Calculated properties

Q: What does PBEsol give for WRuO4 (space group Cmmm)?
A: The min. optical phonon freq. at Γ (imag. as negative) is 131.7 1/cm.

Q: What does PET-OMat-S (machine-learned potential) give for Mo3CrN4 (space group P-6m2)?
A: The min. optical phonon freq. at Γ (imag. as negative) is 103.8 1/cm.

Q: What does PBE+D3(BJ) give for PbMnCl2I2 (space group P2/m)?
A: The min. optical phonon freq. at Γ (imag. as negative) is 38.67 1/cm.

Q: What does PET-OMAD-S (machine-learned potential) give for ZrMoTe8 (space group P422)?
A: The min. optical phonon freq. at Γ (imag. as negative) is 62.14 1/cm.

Q: What does PBEsol give for K2Sn2CTe (space group P3m1)?
A: The min. optical phonon freq. at Γ (imag. as negative) is 30.33 1/cm.

Q: What does SevenNet-l3i5 (machine-learned potential) give for CoNiGeSi (space group P21)?
A: The min. optical phonon freq. at Γ (imag. as negative) is 102.0 1/cm.

Task: estimate the PET-OMat-S+D3(BJ) (machine-learned potential) result for Hf2SSe3 (space group P-3m1).
Answer: min. optical phonon freq. at Γ (imag. as negative) 60.32 1/cm

Q: What does PET-OMat-S (machine-learned potential) give for Ga2Al3P4As (space group R3m)?
A: The min. optical phonon freq. at Γ (imag. as negative) is 56.59 1/cm.